First-principles data

DFT-HSE06 gives CsGaNH (P3m1) a calculated electronic band gap of 2.04 eV.
DFT-HSE06 predicts that HfTi6SiC4 (#187) has a formation enthalpy of -0.86 eV per atom.
r²SCAN+D3(BJ)-ATM predicts that Rb2MgI2Cl2 (I4/mmm) (remark: doubtful: the cell and its end members may not have kept one structure) has an enthalpy of mixing ΔH_mix from the I4/mmm end members Rb2MgI4 and Rb2MgCl4 of 90.10 meV atom⁻¹.
DFT-PBEsol gives Ga4WHf (#216) a formation enthalpy of 0.03 eV per atom.